DFT results

| Compound | Symmetry | Functional | Remark | Ta2Mn3Au–Ta2Mn3Ni mixing energy (P63/mmc endmembers as reference) [meV atom⁻¹] |
|---|---|---|---|---|
| Ta4Mn6NiAu | No. 164 | LDA | doubtful: it includes the strain energy of another functional's geometry | 8.963 |